Formula & Space group & System & Method & Lattice constant a [Å] & Lattice constant c [Å] & Density [g/cm³] & Mean distance to the nearest neighbour [Å] & Shortest distance from C to its first shell of neighbours [Å] & Longest distance from C to its first shell of neighbours [Å] \\
\hline
rhombohedral Si$_{2}$CGe & R3m & +4.5% biaxial strain parallel to (0001) & PBE & 3.718 & 17.51 & 3.347 & 2.093 & 1.910 & 2.235 \\